{"compound": "CuAu-ordered Ga0.5Al0.5As", "system": "Sb_Al center, ordered phase of the alloy", "method": "HSE06", "Sb–As nearest-neighbour bond length for charge +2 [Å]": 2.59, "antimony displacement from the lattice site in the +2 charge state [Å]": 0.01}
{"compound": "zinc-blende BAs", "system": "Sb_B center", "method": "HSE06", "Sb–As nearest-neighbour bond length for charge +2 [Å]": 2.41, "antimony displacement from the lattice site in the +2 charge state [Å]": 0.06, "Sb–As nearest-neighbour bond length for charge +1 [Å]": 2.45, "antimony displacement from the lattice site in the +1 charge state [Å]": 0.00, "Sb–As nearest-neighbour bond length for charge 0 [Å]": 2.46, "antimony displacement from the lattice site in the 0 charge state [Å]": 0.38}
{"compound": "As2Se3", "space_group": "#12", "system": "Sb_Se center, at the 4i position with 3 As nearest neighbours at 2.58 Å on average", "method": "DD-RSH-CAM", "remark": "this charge state isn't settled", "Sb–As nearest-neighbour bond length for charge -1 [Å]": 2.71, "antimony displacement from the lattice site in the -1 charge state [Å]": 0.35}